Crystal	Space group	Case	Method	Remark	Result
Au1 Co2 Sc4	-	(0001) slab, thickness ≈ 14 Å, indices referred to the ordered cell, Ti substituted for the outermost Sc	DFT (PBEsol)	doubtful	average nearest-neighbour interatomic distance 2.627 Å; out-of-plane distance between the outermost atoms 12.43 Å; first-neighbor distance from a substitutional site to the film's host atoms 2.613 Å
Fe1 Rh2 Ti3	P4/mmm, #123	(1 0 1)-oriented surface, 5.6 Å thick film	DFT (r2SCAN)	-	average nearest-neighbour interatomic distance 2.422 Å; film thickness measured between the outermost atomic centers 4.716 Å; shortest interatomic distance d_min 2.258 Å
CrB-type strontium monogermanide	Cmcm, #63	(0 0 1)-oriented surface, 10.3 Å thick film	DFT (r2SCAN)	-	average nearest-neighbour interatomic distance 2.910 Å; film thickness measured between the outermost atomic centers 8.894 Å; shortest interatomic distance d_min 2.511 Å
Ga-III	I4/mmm	(110) surface, 6.0 Å film	DFT (r2SCAN)	-	average nearest-neighbour interatomic distance 2.850 Å; film thickness measured between the outermost atomic centers 4.086 Å; shortest interatomic distance d_min 2.850 Å
Pt2 S3 Se1	Cm, #8	freestanding sheet, 2-layer	HSE06+D3	-	average nearest-neighbour interatomic distance 2.387 Å; out-of-plane distance between the outermost atoms 7.897 Å; average spacing between adjacent layers 5.295 Å
Cu4 Ni4 Pd1	I4/mmm, #139	(0 0 1)-oriented surface, 7.1 Å thick film	DFT (r2SCAN)	-	average nearest-neighbour interatomic distance 2.426 Å; film thickness measured between the outermost atomic centers 5.593 Å; shortest interatomic distance d_min 2.362 Å
Mg1 Sc1 Zn3	Cmcm, #63	(0 0 1)-oriented surface, 6.5 Å thick film	DFT (r2SCAN)	-	average nearest-neighbour interatomic distance 2.646 Å; film thickness measured between the outermost atomic centers 4.495 Å; shortest interatomic distance d_min 2.442 Å
Al4 Co1 Cu2	-	(100) slab, thickness ≈ 12 Å, indices referred to the ordered cell, Mg substituted for the outermost Al	DFT (PBEsol)	-	average nearest-neighbour interatomic distance 2.533 Å; out-of-plane distance between the outermost atoms 12.02 Å; first-neighbor distance from a substitutional site to the film's host atoms 2.555 Å
Hf1 Ni2 Si2	P4/nmm, #129	(1 0 0)-oriented surface, 3.7 Å thick film	DFT (r2SCAN)	-	average nearest-neighbour interatomic distance 2.339 Å; film thickness measured between the outermost atomic centers 2.269 Å; shortest interatomic distance d_min 2.236 Å
Cu1 Pb1 Y1	P6₃mc, #186	(101̄0)-oriented surface, 11.8 Å thick film	DFT (r2SCAN)	-	average nearest-neighbour interatomic distance 2.779 Å; film thickness measured between the outermost atomic centers 10.95 Å; shortest interatomic distance d_min 2.693 Å
Al2 Cu1 Ru3	P3̄m1, #164	(112̄0)-oriented surface, 6.3 Å thick film	DFT (r2SCAN)	-	average nearest-neighbour interatomic distance 2.512 Å; film thickness measured between the outermost atomic centers 4.250 Å; shortest interatomic distance d_min 2.440 Å
Co1 Mo1 Nb2	P4/mmm, #123	(1 1 0)-oriented surface, 8.9 Å thick film	DFT (PBEsol)	-	average nearest-neighbour interatomic distance 2.570 Å; film thickness measured between the outermost atomic centers 6.637 Å; shortest interatomic distance d_min 2.426 Å
Ba2 Mn1 Se6 Ti1	P3̄m1, #164	(101̄0)-oriented surface, 12.0 Å thick film	DFT (PBEsol)	not the ground state	average nearest-neighbour interatomic distance 2.613 Å; film thickness measured between the outermost atomic centers 10.10 Å; shortest interatomic distance d_min 2.436 Å
IrAg2CuAl4	P3m1	(11-20) surface, 8.4 Å film	DFT (r2SCAN)	-	average nearest-neighbour interatomic distance 2.526 Å; film thickness measured between the outermost atomic centers 7.139 Å; shortest interatomic distance d_min 2.386 Å
Mn1 Pd4 Ti3	P4/mmm, #123	(1 1 0)-oriented surface, 6.5 Å thick film	DFT (PBEsol)	-	average nearest-neighbour interatomic distance 2.549 Å; film thickness measured between the outermost atomic centers 4.474 Å; shortest interatomic distance d_min 2.474 Å
Cr1 V1	Imma, #74	(0 1 0)-oriented surface, 8.1 Å thick film	DFT (r2SCAN)	-	average nearest-neighbour interatomic distance 2.384 Å; film thickness measured between the outermost atomic centers 5.935 Å; shortest interatomic distance d_min 2.349 Å